First-principles data

Compound	Space group	System	Theory	Remark	Result
CaMg$_2$CdO$_4$	Cmmm, #65	+3% biaxial strain in the (001) plane, other dimensions held	DFT (PBEsol)	doubtful: two programs disagree under PBEsol	minimum optical phonon frequency ω$_{min}$ at the Γ point (imaginary modes negative) -83.82 cm-1
NaBa$_2$SbO	P4/mmm, #123	-	r2SCAN meta-GGA	-	enthalpy of formation -1.75 eV per atom
Rb$_2$PbZnF$_6$	Fm$\bar{3}$m, #225	-	DD-RSH-CAM	-	calculated VBM–CBM gap 7.84 eV
Y2LiSn	P4/mmm	-	r2SCAN meta-GGA	-	product of resistivity and electron mean free path in the ab plane 16.66 10⁻¹⁶ Ω m²; (ρλ)_c 19.32 10⁻¹⁶ Ω m²